an interstitially incorporated N2 molecule in amorphous-phase InGaZnO4 (mean over sites beside voids, Fermi level at the conduction band minimum, against N2 gas) was studied in r2SCAN (remark: a learned potential made the glass; not checked against measurements; without dispersion), where its E^f (q = 0) equals 0.85 eV.
the F_O defect in a-In-Ga-Zn-O with a cation ratio of In:Ga:Zn = 4:1:1 (at an O site originally bonded to In at 2.08 Å, In at 2.12 Å, In at 2.13 Å, Fermi level at the conduction band minimum, against ½F2 and ½O2) was studied in DD-PBE0 (remark: a learned potential made the glass; not checked against measurements; one site in one model; the ion has left its site, so it's more like an interstitial near a neutral vacancy; includes a lasting rearrangement of the glass), where its E^f (q = -1) equals -0.20 eV.
Within r2SCAN, oxygen interstitial (O_i) in a-In-Ga-Zn-O with In:Ga:Zn = 3:1:1 (at a site where it rests at charge 0 as a peroxide ion, with O bonded to Ga at 1.95 Å, Zn at 2.14 Å, In at 2.30 Å, and O bonded to Zn at 2.09 Å, In at 2.26 Å, In at 2.43 Å, Fermi level at the conduction band minimum, against ½O2) (remark: a learned potential made the glass; not checked against measurements, and a related check on crystals missed; one site in one model; includes a lasting rearrangement of the glass) is found to have an E^f (q = -2) of -0.44 eV.
Within rev-vdW-DF2, W((CH3)3CN)(N(CH3)2)2 adsorbed on W(110) (remark: this method missed its lab check) is found to have a formation energy taking W(s), CH4(g), NH3(g) and H2(g) as the reference states of 3.28 eV.